Computed values

[r²SCAN-D4//PBE0-D3(BJ)] the gas-phase reaction Al(iPr-amd)(CH3)2 → Al(CH3CH(CH3)NC(CH2)NCH(CH3)CH3)(CH3) + CH4, iPr-amd: N,N'-diisopropylacetamidinate (remark: not checked against measurements): reaction enthalpy at 298 K = 141.5 kJ/mol
[LAK on r²SCAN geometries] amorphous mixed oxide of indium, gallium and zinc in the atomic proportions 1:3:2, H atom (neighbours Ga at 1.62 Å (which has 4 O); nearest O at 2.45 and 2.46 Å) at an O vacancy holding one H (charge +1; as H on metal; the missing O was bonded to 3 Ga and 1 Zn; nearest metals Ga at 1.8 Å, Ga at 2.2 Å, Ga at 2.3 Å, Zn at 2.3 Å and Ga at 2.9 Å) (remark: such values missed their lab check, which had only other elements; a learned potential made the glass): quadrupole coupling C_Q of ²H = 0.064 MHz, field-gradient asymmetry η = 0.11